First-principles data

Within the Wannier-Mott model (on r2SCAN's masses and permittivity), SrHfSeS2 in Pnma (remark: by the Wannier-Mott model) is found to have a theoretical exciton binding energy included in the optical gap of 0.07 eV.
Within the Wannier-Mott model (on r2SCAN's masses and permittivity), LiTlMg2Te3 in P3m1 is found to have a theoretical exciton binding energy included in the optical gap of 0.06 eV.
Tl3(BH4)Br2 in P3m1 was studied in the Wannier-Mott model (on r2SCAN's masses and permittivity) (remark: by the Wannier-Mott model), where its theoretical exciton binding energy included in the optical gap equals 0.17 eV.